When BiPTe2Br2 (Pm) is calculated with PET-OMat-S+D3(BJ) (machine-learned potential), the max. Γ phonon freq. (computed cell) is 287.8 cm-1.
We ran DFT (PBEsol) on antiperovskite tetramanganese nitride (Pm-3m) (at 6 GPa) and found that its lowest Γ-point phonon frequency excluding acoustic modes (imaginary reported as negative) is 129.6 cm-1.